Computed values

crystal  space group  system  method  volume [Å³ per atom]
D019 YAl3  P63/mmc  -3.6% biaxial strain in the (0001) plane  PET-OMAD-S (machine-learned potential)  18.3